## the gas-phase oxidative addition CuCl + SiH2Cl2 → Cu(SiH2Cl)Cl2
PBE0-D3(BJ) on a saddle from the learned potential OrbMol-v2 results
remark: not checked against measurements; DFT didn't confirm this saddle
electronic energy of the singlet transition state relative to the separated reactants: -6.0 kJ/mol

## addition channel of the gas-phase OsO4 + BH3 reaction leading to OsH(O)3(BH2O)
PW6B95-D3(BJ) on a saddle from the learned potential OrbMol-v2 results
remark: not checked against measurements; DFT didn't confirm this saddle
electronic energy of the transition state for step 1 of 2 on the singlet pathway relative to the separated reactants: -2.6 kJ/mol

## exchange reaction NbI5(g) + Al(CH3)3(g) → Nb(CH3)I4(g) + Al(CH3)2I(g)
PW6B95-D3(BJ) on a saddle from the learned potential OrbMol-v2 results
remark: not checked against measurements; DFT didn't confirm this saddle
electronic energy of the transition state for step 1 of 2 on the singlet pathway relative to the separated reactants: -52.8 kJ/mol

## the gas-phase addition MoOCl4 + BH3 → MoH(BH2O)Cl4
r²SCAN-D4 on a saddle from the learned potential OrbMol-v2 results
remark: not checked against measurements; DFT didn't confirm this saddle
electronic energy of the transition state for step 2 of 2 on the singlet pathway relative to the separated reactants: -15.3 kJ/mol

## exchange reaction WCl6(g) + BH3(g) → WHCl5(g) + BH2Cl(g)
ωB97M-V on a saddle from the learned potential OrbMol-v2 results
remark: not checked against measurements; DFT didn't confirm this saddle
electronic energy of the transition state for step 2 of 2 on the singlet pathway relative to the separated reactants: -41.1 kJ/mol

## gas-phase reaction Si(CH3)3(N(CH3)2) + HOSiH2OSiH2OH → Si(CH3)3(OSiH2OSiH2OH) + HN(CH3)2, path: proton relay through the neighboring OH; second reactant: a molecular model of a pair of neighbouring silanols; surface modeled: silica
PBE0-D3(BJ) on a saddle from the learned potential OrbMol-v2 results
remark: not checked against measurements; DFT didn't confirm this saddle; the direct proton transfer may be lower
electronic energy of the singlet transition state relative to the separated reactants: 16.1 kJ/mol

## exchange reaction IrCl(CO)3(g) + Al(CH3)3(g) → Ir(CH3)(CO)3(g) + Al(CH3)2Cl(g)
ωB97M-V on a saddle from the learned potential OrbMol-v2 results
remark: not checked against measurements; DFT didn't confirm this saddle
electronic energy of the singlet transition state relative to the separated reactants: -35.8 kJ/mol

## gas-phase silylation Cu(Me-amd) + Si2H6 → Cu(SiH3) + SiH3N(C(CH3)(NCH3))(CH3), Me-amd: N,N'-dimethylacetamidinate
r²SCAN-D4 on a saddle from the learned potential OrbMol-v2 results
remark: not checked against measurements; DFT didn't confirm this saddle
electronic energy of the singlet transition state relative to the separated reactants: -102.6 kJ/mol

## the gas-phase oxidative addition CoCp(CO) + CH4 → CoH(CH3)Cp(CO)
PW6B95-D3(BJ) on a saddle from the learned potential OrbMol-v2 results
remark: not checked against measurements; DFT didn't confirm this saddle
transition-state electronic energy relative to the separated reactants (triplet path): 179.3 kJ/mol

## the gas-phase ligand exchange Co(acac)2 + AlH3 → CoH(acac) + AlH2(acac), acac: acetylacetonate
PW6B95-D3(BJ) on a saddle from the learned potential OrbMol-v2 results
remark: not checked against measurements; DFT didn't confirm this saddle
transition-state electronic energy relative to the separated reactants (quartet path, step 1 of 2): -100.6 kJ/mol

## silyl-transfer reaction TaI5 + Si2H6 → Ta(SiH3)I4 + SiH3I in the gas phase
r²SCAN-D4 on a saddle from the learned potential OrbMol-v2 results
remark: not checked against measurements; DFT didn't confirm this saddle
electronic energy of the singlet transition state relative to the separated reactants: 109.7 kJ/mol

## gas-phase oxidative addition Ru(Me-amd)2(CO) + HCl → RuH(Me-amd)2Cl(CO), Me-amd: N,N'-dimethylacetamidinate
PW6B95-D3(BJ) on a saddle from the learned potential OrbMol-v2 results
remark: not checked against measurements; DFT didn't confirm this saddle
electronic energy of the transition state for step 2 of 2 on the singlet pathway relative to the separated reactants: -32.3 kJ/mol

## insertion reaction TiCl4 + SiF2 → Ti(SiClF2)Cl3 in the gas phase
r²SCAN-D4 on a saddle from the learned potential OrbMol-v2 results
remark: not checked against measurements; DFT didn't confirm this saddle
electronic energy of the singlet transition state relative to the separated reactants: -12.9 kJ/mol

## the gas-phase ligand exchange Ir(CH2CHCH2)(CO)3 + Si2H6 → IrH(CO)3 + CH2CHCH2SiH2SiH3
PBE0-D3(BJ) on a saddle from the learned potential OrbMol-v2 results
remark: not checked against measurements; DFT didn't confirm this saddle
electronic energy of the transition state for step 1 of 2 on the singlet pathway relative to the separated reactants: 30.4 kJ/mol

## exchange reaction Zn(C2H5)2(g) + Al(CH3)3(g) → Zn(C2H5)(CH3)(g) + Al(C2H5)(CH3)2(g)
PBE0-D3(BJ) on a saddle from the learned potential OrbMol-v2 results
remark: not checked against measurements; DFT didn't confirm this saddle
electronic energy of the singlet transition state relative to the separated reactants: -56.3 kJ/mol

## gas-phase ligand exchange MoO2Br2 + Al(N(CH3)2)3 → MoO2(N(CH3)2)Br + Al(N(CH3)2)2Br
PBE0-D3(BJ) on a saddle from the learned potential OrbMol-v2 results
remark: not checked against measurements; DFT didn't confirm this saddle
electronic energy of the transition state for step 2 of 2 on the singlet pathway relative to the separated reactants: -109.2 kJ/mol

## IrH(PF3)3 + H2 → IrH3(PF3)3 (gas phase, oxidative addition)
PBE0-D3(BJ) on a saddle from the learned potential OrbMol-v2 results
remark: not checked against measurements; DFT didn't confirm this saddle
electronic energy of the transition state for step 1 of 2 on the singlet pathway relative to the separated reactants: -7.0 kJ/mol
electronic energy of the transition state for step 2 of 2 on the singlet pathway relative to the separated reactants: -69.9 kJ/mol

## gas-phase oxidative addition Ru(PhEt) + H2 → RuH2(PhEt), PhEt: ethylbenzene
r²SCAN-D4 on a saddle from the learned potential OrbMol-v2 results
remark: not checked against measurements; DFT didn't confirm this saddle
transition-state electronic energy relative to the separated reactants (triplet path, step 1 of 2): -5.1 kJ/mol

## the gas-phase protolysis MoOF4 + HCOOH → MoO(HCOO)F3 + HF
PBE0-D3(BJ) on a saddle from the learned potential OrbMol-v2 results
remark: not checked against measurements; DFT didn't confirm this saddle
electronic energy of the singlet transition state relative to the separated reactants: -41.5 kJ/mol

## NbF5 + SiH3N(CH3)2 → Nb(N(CH3)2)F4 + SiH3F (ligand exchange, gas phase)
PBE0-D3(BJ) on a saddle from the learned potential OrbMol-v2 results
remark: not checked against measurements; DFT didn't confirm this saddle
electronic energy of the singlet transition state relative to the separated reactants: -18.1 kJ/mol

## CoCl2 + NH3 → CoH(NH2)Cl2 (gas phase, oxidative addition)
PBE0-D3(BJ) on a saddle from the learned potential OrbMol-v2 results
remark: not checked against measurements; DFT didn't confirm this saddle
TS electronic energy relative to isolated reactants (doublet surface): 231.5 kJ/mol